At the DFT-r2SCAN level, Mn2Fe3AlB4 (Pmmm) shows a total magnetic moment per atom of 0.92 μB per atom.
At the DFT-r2SCAN level, La8Cr3TiRu4O24 (P-1) shows a total magnetic moment per atom of 0.15 μB per atom.
At the DFT-r2SCAN level, YPtNbO6 (P-31c) shows a total magnetic moment per atom of 0.00 μB per atom.
According to DFT-r2SCAN, TaCoNi₂ (No. 139) has a total magnetic moment per atom of 0.00 μB per atom.
At the DFT-r2SCAN level, ordered BeSiSb₀.₅As₁.₅ (No. 5) shows a total magnetic moment per atom of 0.00 μB per atom.
According to DFT-r2SCAN, Lu₃HfCo₇Ga (No. 160) has a total magnetic moment per atom of 0.65 μB per atom.
At the DFT-r2SCAN level, Y16Pt7Ge8 (Pm) (remark: the magnetic order is undecided) shows a total magnetic moment per atom of 0.03 μB per atom.
According to DFT-r2SCAN, SrNb₃O₆ (No. 174) (remark: the magnetic order is undecided) has a total magnetic moment per atom of 0.02 μB per atom.
At the DFT-r2SCAN level, KBaGaTeO₆ (No. 216) shows a total magnetic moment per atom of 0.00 μB per atom.
According to DFT-r2SCAN, Ag₂BeGa₂O₅ (No. 160) has a total magnetic moment per atom of 0.00 μB per atom.
According to DFT-r2SCAN, NaBaScMoO₆ (No. 216) has a total magnetic moment per atom of 0.00 μB per atom.
At the DFT-PBEsol level, TlPa₃O₈ (No. 166) shows a total magnetic moment per atom of 0.00 μB per atom.
At the DFT-r2SCAN level, RbKNb2O6 (P4mm) shows a total magnetic moment per atom of 0.00 μB per atom.
At the DFT-PBEsol level, ordered HfTa₀.₅Nb₀.₅C₂ (No. 166) shows a total magnetic moment per atom of 0.00 μB per atom.
At the DFT-HSE06 level, Zn₂PSe₂S (No. 12) shows a total magnetic moment per atom of 0.00 μB per atom.
According to DFT-r2SCAN, LiYb₆Cu₂₂ (No. 225) has a total magnetic moment per atom of 0.00 μB per atom.
According to HSEsol, B3 aluminum antimonide has a total magnetic moment per atom of 0.00 μB per atom.
At the revTPSS level, ScTi₆TaN₈ (No. 225) shows a total magnetic moment per atom of 0.00 μB per atom.
At the DFT-r2SCAN level, Lu₂Si₃O₃N₄ (No. 113) shows a total magnetic moment per atom of 0.00 μB per atom.
According to DFT-PBEsol, Ti₄VN₅ (No. 12) has a total magnetic moment per atom of 0.00 μB per atom.
According to DFT-r2SCAN, KFe10Ge4As (P4/m) has a total magnetic moment per atom of 1.63 μB per atom.
According to DFT-r2SCAN, Ti₃Ta₅Ir₈Cu₃Si₈ (No. 38) has a total magnetic moment per atom of 0.00 μB per atom.
According to DFT-r2SCAN, TiCu₂P₂ (No. 164) has a total magnetic moment per atom of 0.00 μB per atom.
At the DFT-r2SCAN level, L12 ScIr₃ shows a total magnetic moment per atom of 0.00 μB per atom.
At the DFT-r2SCAN level, Hf₂Zr₂Tl₂C₃ (No. 164) shows a total magnetic moment per atom of 0.00 μB per atom.
According to r2SCAN+rVV10, Ba₄Bi₂Te (No. 122) has a total magnetic moment per atom of 0.00 μB per atom.
At the DFT-r2SCAN level, orthorhombic copper germanium selenide (No. 44) shows a total magnetic moment per atom of 0.00 μB per atom.
According to DFT-r2SCAN, Pt₄CuAl (No. 12) has a total magnetic moment per atom of 0.00 μB per atom.
According to DFT-r2SCAN, Y₅IrTe₄ (No. 12) (remark: the magnetic order is undecided) has a total magnetic moment per atom of 0.13 μB per atom.
According to r2SCAN+U, Mg4NiV3P16O48 (P-1) (remark: the magnetic order is undecided) has a total magnetic moment per atom of 0.07 μB per atom.
According to DFT-r2SCAN, Au6In5GeSe12 (P1) has a total magnetic moment per atom of 0.00 μB per atom.
According to DFT-r2SCAN, Ti₃Mo₃Hg (No. 129) has a total magnetic moment per atom of 0.00 μB per atom.